Calculated properties

Formula; Symmetry; Method; ΔE_mix vs. Pm-3m Te and Pm-3m S [meV atom⁻¹]
TeS3; Im-3m; SevenNet-l3i5 (machine-learned potential); -52.78